Simulation summary

1. LaRhSi₂ in Cmcm, no. 63: MACE-MPA-0 (machine-learned potential) bulk modulus 99 GPa